Cs2MoOBr5 (I4mm), -1.5% biaxial strain in the (001) plane / CHGNet 0.3.0 (machine-learned potential) / volume per atom 36.5 Å^3/atom
In2Ga2N3As (Pmm2), +2.4% biaxial strain in the (010) plane / DFT (LDA) / calculated band-gap energy 0.00 eV
monoclinic MgCu2In2S5 (Cm, #8), +4.5% (010) biaxial strain / PET-OMAD-S+D3(BJ) (machine-learned potential) (remark: without LO-TO splitting) / highest phonon wavenumber at q = 0 (without LO–TO splitting) 360 cm-1
tetragonal RhPt3 (P4/mmm, #123) / SCAN+rVV10 / volume per atom 14.4 Å^3/atom
tetragonal MgScAu2 (P4/mmm, #123) / DFT-HSE06 (remark: doubtful: it includes the strain energy of another functional's geometry) / ΔE (vs. Fm-3m phase) 23.40 meV/atom
BiSAt (P21/m) / DFT (LDA) / directional harmonic mean hole mass ⟨1/mh*⟩⁻¹ 0.800 m_0 / GH 7.54 GPa / Young's modulus (Voigt–Reuss–Hill average) 19.98 GPa / Poisson's ratio (Hill) 0.325 / speed of sound (longitudinal, polycrystalline) 2.000 km s⁻¹
ScAl2B6 (P6/mmm) / optB86b-vdW / E_form -0.35 eV atom⁻¹
monoclinic CaTl2Br4 (C2/m, #12) / DFT-PBEsol / low-frequency dielectric constant 12.8
monoclinic CsBeBrCl2 (Cc, #9), +1.2% uniaxial deformation along [100] / DFT-r2SCAN / a-axis lattice constant 7.513 Å / unit cell dimension b 14.20 Å / lattice parameter c 5.942 Å / ρ_calc 3.067 g/cm3 / mean nearest-neighbour distance 2.349 Å / d_min(Cs–first shell) 3.556 Å
monoclinic ordered CaMgSi0.5Ge2.5 (Pm, #6) / PET-OMAD-S (machine-learned potential) / transverse elastic wave velocity in the polycrystal 2.029 km s⁻¹ / Debye temperature from elastic constants 236.9 K
BaAu2HfSe3S (P1) / MACE-MPA-0 (machine-learned potential) (remark: doubtful: it relaxed to a cell whose proportions differ from the given one's by over 8%) / volume per atom 30.1 Å^3/atom
hexagonal CaHgO2 (P63/mmc, #194) / DFT (LDA) (remark: doubtful: it includes the strain energy of another functional's geometry) / E_form -2.03 eV atom⁻¹
NbWAl (Imma) / DFT-r2SCAN / DOS near EF (about ±0.2 eV) 0.614 states/eV per atom
RbPBr6 (C2/m), -1.5% biaxial strain in the (001) plane / DFT-PBEsol / strain energy per atom 0.623 meV/atom / ⟨σ∥⟩ (tension positive) -0.173 GPa
triclinic MnPtS4 (P-1, #2) / r2SCAN+rVV10 / volume per atom 18.8 Å^3/atom
K2HfH6 (P-62m) / DFT-HSE06 / volume per atom 12.6 Å^3/atom
tetragonal Ti4Zn (I4/mmm, #139) / DFT-PBEsol / incompressibility 116 GPa
RbNaLi2Se2 (P4mm) / TASK (remark: doubtful) / directional harmonic mean hole mass ⟨1/mh*⟩⁻¹ 1.149 m_0
ilmenite LN / r2SCAN+D3(BJ) / calculated band-gap energy 4.42 eV [experiment: LiNbO3 (trigonal, R3c): band gap = 4.0 eV]
Ba2AlVO6 (Fm-3m) / DFT-PBEsol / Poisson's ratio (Hill) 0.242 / speed of sound (longitudinal, polycrystalline) 7.135 km s⁻¹ / transverse elastic wave velocity in the polycrystal 4.162 km s⁻¹ / Debye temperature from elastic constants 605.1 K
tetragonal Be4CdS5 (I-4m2, #119) / DFT-HSE06 (remark: doubtful: it includes the strain energy of another functional's geometry) / E_form -1.06 eV atom⁻¹
Na2SnZrTe4 (P2/m) / DFT-HSE06 / E_form -0.88 eV atom⁻¹
trigonal Ta2CN (P3m1, #156) / PET-OMat-S (machine-learned potential) / softest optical mode frequency at q = 0 (negative if unstable) 72.29 cm-1
trigonal magnesium tellurite molybdate (MgMoTeO6) (P312, #149), lattice fixed to that of MgMnTeO6 / SevenNet-l3i5 (machine-learned potential) (remark: without LO-TO splitting) / highest phonon wavenumber at q = 0 (without LO–TO splitting) 689 cm-1